First-principles data

DFT (r2SCAN) run on monoclinic InAl7N8 in Cm, Li atom occupying an In lattice site (LiIn), alloy with an ordered atomic arrangement (remark: this charge state isn't settled) finished: nearest-neighbor Li-N distance (charge state +3) = 1.77 Å, off-centre displacement of the Li atom at charge +3 = 1.03 Å, nearest-neighbor Li-N distance (charge state -1) = 1.93 Å, off-centre displacement of the Li atom at charge -1 = 0.20 Å, nearest-neighbor Li-N distance (charge state -2) = 1.99 Å, off-centre displacement of the Li atom at charge -2 = 0.02 Å